Computed values

Sr2LaIn [Fm-3m]
functional: WC
density of states N(E) averaged over approximately EF ± 0.2 eV: 1.539 states/eV per atom
⟨vF⟩: 2.259 10⁵ m/s

Pd1 Pt1 [Pm3̄m]
functional: revPBE
density of states N(E) averaged over approximately EF ± 0.2 eV: 1.261 states/eV per atom
⟨vF⟩: 4.621 10⁵ m/s